monoclinic hafnium dioxide [P21/c, no. 14], Mn replacing Hf, charge-state-specific ground-state geometry / DD-r2SCAN (remark: not checked against measurements) / ΔV_rel (q = -2, EF = EV) 5.6 Å3 / defect relaxation volume in charge state -2 at EF = E_CBM 3.1 Å3
amorphous InGaZnO4 of low density (5.53 g/cm³), Zn atom (bonded to 4 O at 1.96 to 2.04 Å), defect-free, quenched sample 4 / r²SCAN (remark: such values missed their lab check; a learned potential made the glass) / electric quadrupole interaction constant C_Q(⁶⁷Zn) -11.0 MHz / EFG asymmetry parameter η 0.70
gaseous GaMe2(NH2), name: amidodimethylgallium / ωB97M-V//ωB97X-D3(BJ) (remark: not checked against measurements; the ion is at best metastable) / electron affinity (adiabatic) -0.35 eV / VDE (anion) 0.40 eV
bare Pt(111), one impact of a neutral 14.3 eV Xe atom, incident at 45° from the normal, on a line that passes 1.34 Å from Pt at the top and 1.03 Å from Pt at the top, slab at 0 K, depths below the host's highest atom, negative above it / r2SCAN molecular dynamics (remark: one trajectory, not a mean) / ΔPE at 1.3 fs -0.06 eV / ΔPE at 16.5 fs -0.10 eV / ΔPE at 30.6 fs -0.13 eV / ΔPE at 44.7 fs -0.04 eV / ΔPE at 59 fs 0.40 eV / ΔPE at 73.6 fs 1.50 eV
Sr-doped tetragonal (P42/nmc) Hf0.5Zr0.5O2 with Sr on 3.12% of cation sites and compensating vacancies on 1.56% of O sites, polar-phase (001) in-plane lattice, ε∥ = -2%, this phase in its lowest-energy epitaxial orientation, single quasirandom Zr16Hf15SrO63 supercell / LDA (remark: not checked against measurements) / shortest edge length of the pseudo-cubic unit cell 4.903 Å / intermediate axis length of the pseudocubic unit cell 5.103 Å / longest edge of the pseudocubic cell 5.135 Å
a-InGaO (In:Ga = 1:2), Ga atom (bonded to 4 O; 3.70 Å from the defect) at an O vacancy holding two H (charge +2; as one H on metal and a hydroxyl; the missing O was bonded to 1 In and 2 Ga; nearest metals Ga at 1.8 Å, In at 2.1 Å, Ga at 2.2 Å, In at 3.3 Å and Ga at 3.6 Å) / r²SCAN (remark: not checked against measurements; a learned potential made the glass; the structure isn't a minimum in HSE06; without the cell's charged background, about 0.2 eV higher per unit of positive charge; with the core hole its sign may differ) / initial-state ΔBE(Ga 1s) vs. the Ga mean in the defect-free film 0.35 eV / change in the atom's initial-state Ga 1s binding energy on introducing the defect 0.09 eV
a-InZnO (In:Zn = 1:2), O vacancy (charge +1; the missing O was bonded to 2 In and 1 Zn; nearest metals Zn at 1.7 Å, In at 2.1 Å, In at 2.1 Å, Zn at 2.9 Å and Zn at 3.2 Å) / HSE06 (remark: not checked against measurements; a learned potential made the glass) / energy relative to the average of the two neighboring charge states (positive if this form is never stable) 0.24 eV
Si3N4/GaN(1-100), Si atom (bonded to 4 N at 1.74 to 1.81 Å; 5.2 Å into the amorphous Si3N4 from the interface) in a stack / r2SCAN ΔSCF on HSE06 geometries (remark: atoms' shifts narrowly missed their lab check; one small model of the interface; the frozen core made Si's shifts 12% too large in test molecules) / Si 2p XPS peak shift towards higher binding energy from the average position inside the amorphous Si3N4 0.37 eV
N dopant at the O site of amorphous Ga-Zn-O with cation ratio Ga:Zn = 1:2, original O-site coordination: 1 Ga + 3 Zn at 1.87, 1.99, 2.20 and 2.21 Å, respectively / r²SCAN (remark: a learned potential made the glass; not checked against measurements, and a related check on crystals missed; one site in one model) / transition level (+/-) above Ev 0.11 eV
bond scission of adsorbed CH2CHO that gives CH2CO* and H* on copper (111) / optB88-vdW//rev-vdW-DF2 (remark: the same calculation in rev-vdW-DF2 missed its lab check) / forward barrier Ea,fwd, referenced to the adsorbed reactant 1.12 eV
erbium-doped wurtzite AlN (16.7% of cation sites), unstressed, one Al40Er8N48 SQS, +P to −P along the lowest unconstrained path located, 48 f.u. switched / HSE06 on r2SCAN+rVV10 geometries (remark: 4f levels left out) / computed band gap (at the transition state) 4.17 eV
wurtzite cadmium(II) selenide [P63mc, no. 186], interstitial C / r2SCAN+rVV10 with HSE06 band edges (remark: a lower state may be missing; such peaks were too low in GaN) / emission maximum assuming radiative hole capture by a center of charge 0 0.60 eV
formation of Mo(NH3)F5* and F* from Mo(NH3)F6* on the Mo/N-terminated β-Mo2N(001) slab / harmonic transition-state theory on optB88-vdW//rev-vdW-DF2 (remark: the same calculation in rev-vdW-DF2 missed its lab check on barriers; the program warned about an electronic state) / log10(k1/s⁻¹), forward step, T = 200 °C 11.6 / log10(k1/s⁻¹), forward step, T = 300 °C 11.9 / log10(k1/s⁻¹), forward step, T = 400 °C 12.2 / log10 kb (s⁻¹ per site, unit coverages) at 300 °C 7.1
β-Si3N4 [P63/m], interstitial C, net spin 1 μB at charge +3 and 0 μB at charge +2, in a metastable form at charge +2 / HSE06 (remark: such values missed their lab check) / ΔE_rel at q = +3, initial geometry q = +2 1.57 eV / Huang–Rhys factor in charge state +3, starting from the geometry of charge state +2 22 / ħω_eff, charge state q = +3, along the +3/+2 configuration coordinate 66 meV / ΔE_rel at q = +2, initial geometry q = +3 1.59 eV / Huang–Rhys factor in charge state +2, starting from the geometry of charge state +3 19 / ħω_eff, charge state q = +2, along the +3/+2 configuration coordinate 78 meV
an O vacancy with added 2 F near the interface of HfO2/SiO2 on Si0.75Ge0.25(001) strained to Si, 0.1 Å into the amorphous SiO2 from interface 1, the upper (001) face of Si0.75Ge0.25 against SiO2 / HSE06 (remark: one site in one model; shallow levels aren't counted) / thermodynamically stable charge state for all Fermi levels in the Si0.75Ge0.25 gap 0.00 e
TiN(001)/a-HfO2/TiN(001) stack with 5.2 extra O atoms per nm², Hf atom (bonded to 6 O at 1.98 to 2.21 Å; 2.1 Å from the defect's centre; 5.4 Å into the amorphous HfO2 from the electrode's outer plane) at an O vacancy (4.2 Å into the amorphous HfO2 from the electrode's outer plane) in a stack / r2SCAN ΔSCF (remark: atoms' shifts narrowly missed their lab check; one small model of the interface; the stack has a lower, rebuilt form; includes a wider rearrangement of the stack; the shift's zero is unsure by a few tenths of an eV; the frozen core made Hf's shifts 21% too large in test molecules) / Hf 4f binding energy shift with respect to the average in defect-free amorphous HfO2 at 3–5.5 Å from the metal -0.14 eV